Simulation summary

At the GGA-PBE level, BaCa2Bi2 (P-3m1) shows a V/N of 41.3 Å³/atom.